non-crystalline In–Ga–Zn oxide with [In]:[Ga]:[Zn] = 4:1:1, In atom (with a share of the trapped electrons; neighbours O at 2.12, 2.14, 2.23 and 2.33 Å; nearest metal Zn at 2.57 Å; 2.33 Å from the defect) at interstitial H (charge -1; as a hydroxyl; nearest metals In at 2.3 Å, Zn at 2.4 Å, In at 2.6 Å, In at 2.7 Å and In at 3.4 Å) / HSE06 ΔSCF on r²SCAN geometries (remark: not checked against measurements; a learned potential made the glass; it may ionize in a larger cell; metals trap two of the electrons, and in HSE06 such forms are almost never as stable as charge +1; includes a lasting rearrangement of the glass; without the cell's charged background, about 0.2 eV higher per unit of positive charge) / core-level In 3d binding-energy shift (relative to its element's mean in the defect-free film) -0.86 eV
InGaZnO4 (amorphous, low density, 5.53 g/cm³), In atom (with a share of the trapped electrons; neighbours O at 2.22, 2.28, 2.34, 2.40 and 2.43 Å; nearest metal In at 3.03 Å; 2.95 Å from the defect) at interstitial H (charge -1; as a hydroxyl; nearest metals In at 2.6 Å, In at 2.7 Å, In at 2.9 Å, Ga at 3.1 Å and In at 3.3 Å) / LAK ΔSCF on r²SCAN geometries (remark: not checked against measurements; a learned potential made the glass; metals trap two of the electrons, and in HSE06 such forms are almost never as stable as charge +1; without the cell's charged background, about 0.2 eV higher per unit of positive charge) / core-level In 3d binding-energy shift (relative to its element's mean in the defect-free film) -0.37 eV
non-crystalline In-Ga oxide of metal composition In:Ga = 1:1, In atom (neighbours O at 2.05, 2.10, 2.17, 2.17 and 2.26 Å; nearest metal Ga at 3.27 Å; 2.71 Å from the defect) at interstitial H (charge +1; as a hydroxyl; nearest metals In at 2.7 Å, In at 2.7 Å, In at 2.9 Å, Ga at 2.9 Å and In at 3.0 Å) / r²SCAN ΔSCF (remark: not checked against measurements; a learned potential made the glass; without the cell's charged background, about 0.2 eV higher per unit of positive charge) / core-level In 3d binding-energy shift (relative to its element's mean in the defect-free film) 0.40 eV
non-crystalline In-Ga oxide of metal composition In:Ga = 3:1, In atom (neighbours O at 2.09, 2.13, 2.16, 2.17 and 2.35 Å; H at 1.90 Å; nearest metal In at 3.05 Å; 1.9 Å from the defect) at interstitial H (charge -1; as H on metal; nearest metals In at 1.9 Å, In at 2.0 Å, In at 3.2 Å, In at 3.4 Å and In at 3.5 Å) / r²SCAN ΔSCF (remark: not checked against measurements; a learned potential made the glass; usually not the lowest form at this charge; without the cell's charged background, about 0.2 eV higher per unit of positive charge) / core-level In 3d binding-energy shift (relative to its element's mean in the defect-free film) -0.34 eV
non-crystalline In–Ga–Zn oxide with [In]:[Ga]:[Zn] = 2:1:2, In atom (neighbours O at 2.06, 2.17, 2.22 and 2.34 Å; H at 1.93 and 1.94 Å; nearest metal In at 2.88 Å; 1.93 Å from the defect) at an O vacancy holding two H (charge 0; as two H on metals; the missing O was bonded to 2 In and 2 Zn; nearest metals In at 2.2 Å, In at 2.2 Å, Zn at 2.6 Å, Zn at 3.1 Å and In at 3.7 Å) / LAK ΔSCF on r²SCAN geometries (remark: not checked against measurements; a learned potential made the glass) / core-level In 3d binding-energy shift (relative to its element's mean in the defect-free film) -0.39 eV
cubic indium(III) oxide, lead atom occupying an indium lattice site (Pb_In), charge +1, on the In site with 6 O at 2.13 to 2.23 Å, atom: In with 6 O at 2.11 to 2.26 Å, 3.4 Å from the defect / PBEsol ΔSCF on r²SCAN geometries (remark: such values missed their lab check, which had only other elements) / core-level In 3d binding-energy shift (relative to the same site in the perfect crystal) 0.39 eV / core-level In 3d binding-energy shift (relative to the mean over In's sites in the perfect crystal) 0.41 eV
non-crystalline In–Ga–Zn oxide with [In]:[Ga]:[Zn] = 10:1:1, In atom (with a share of the trapped electrons; neighbours O at 2.07, 2.17 and 2.32 Å; nearest metal Zn at 2.65 Å; 2.45 Å from the defect) at interstitial H (charge -1; as a hydroxyl; nearest metals In at 2.4 Å, In at 2.5 Å, In at 2.6 Å, In at 2.9 Å and In at 3.1 Å) / LAK ΔSCF on r²SCAN geometries (remark: not checked against measurements; a learned potential made the glass; it may ionize in a larger cell; metals trap two of the electrons, and in HSE06 such forms are almost never as stable as charge +1; without the cell's charged background, about 0.2 eV higher per unit of positive charge) / core-level In 3d binding-energy shift (relative to its element's mean in the defect-free film) -0.50 eV
non-crystalline In–Ga–Zn oxide with [In]:[Ga]:[Zn] = 3:2:1, In atom (with a share of the trapped electrons; neighbours O at 2.21, 2.25, 2.33 and 2.35 Å; nearest metal Ga at 3.17 Å; 1.75 Å from the defect) at an O vacancy (charge 0; the missing O was bonded to 2 In and 1 Ga; nearest metals In at 1.8 Å, In at 2.3 Å, Ga at 2.6 Å, Ga at 3.0 Å and Ga at 3.3 Å) / r²SCAN ΔSCF (remark: not checked against measurements; a learned potential made the glass; it may ionize in a larger cell) / core-level In 3d binding-energy shift (relative to its element's mean in the defect-free film) -1.03 eV
non-crystalline In–Ga–Zn oxide with [In]:[Ga]:[Zn] = 2:2:1, In atom (neighbours O at 2.04, 2.11, 2.14, 2.14 and 2.33 Å; nearest metal Ga at 2.90 Å), pristine, quenched model 6 / LAK ΔSCF on r²SCAN geometries (remark: not checked against measurements; a learned potential made the glass) / core-level In 3d binding-energy shift (relative to its element's mean in the defect-free film) -0.02 eV
non-crystalline In-Zn oxide of metal composition In:Zn = 1:1, In atom (with a share of the trapped electrons; neighbours O at 2.16, 2.17 and 2.25 Å; nearest metal In at 2.93 Å; 4.36 Å from the defect) at interstitial H (charge -1; as a hydroxyl; nearest metals Zn at 2.5 Å, In at 2.6 Å, In at 2.7 Å, Zn at 2.8 Å and In at 2.8 Å) / LAK ΔSCF on r²SCAN geometries (remark: not checked against measurements; a learned potential made the glass; it may ionize in a larger cell; metals trap two of the electrons, and in HSE06 such forms are almost never as stable as charge +1; includes a lasting rearrangement of the glass; without the cell's charged background, about 0.2 eV higher per unit of positive charge) / core-level In 3d binding-energy shift (relative to its element's mean in the defect-free film) -0.47 eV
non-crystalline In-Zn oxide of metal composition In:Zn = 1:5, In atom (neighbours O at 2.08, 2.10, 2.14, 2.16 and 2.25 Å; nearest metal In at 3.16 Å; 2.79 Å from the defect) at interstitial H (charge +1; as a hydroxyl; nearest metals Zn at 2.4 Å, In at 2.8 Å, Zn at 2.8 Å, Zn at 2.8 Å and In at 2.9 Å) / LAK ΔSCF on r²SCAN geometries (remark: not checked against measurements; a learned potential made the glass; includes a lasting rearrangement of the glass; without the cell's charged background, about 0.2 eV higher per unit of positive charge) / core-level In 3d binding-energy shift (relative to its element's mean in the defect-free film) -0.06 eV
non-crystalline In-Ga oxide of metal composition In:Ga = 2:1, In atom (with a share of the trapped electrons; neighbours O at 2.05, 2.09, 2.15 and 2.23 Å; nearest metal In at 2.91 Å; 2.16 Å from the defect) at an O vacancy holding one H (charge -1; as H on metal; the missing O was bonded to 3 In and 1 Ga; nearest metals In at 1.7 Å, Ga at 2.2 Å, In at 2.2 Å, Ga at 2.5 Å and Ga at 3.5 Å) / HSE06 ΔSCF on r²SCAN geometries (remark: not checked against measurements; a learned potential made the glass; metals trap two of the electrons, and in HSE06 such forms are almost never as stable as charge +1; without the cell's charged background, about 0.2 eV higher per unit of positive charge) / core-level In 3d binding-energy shift (relative to its element's mean in the defect-free film) -0.43 eV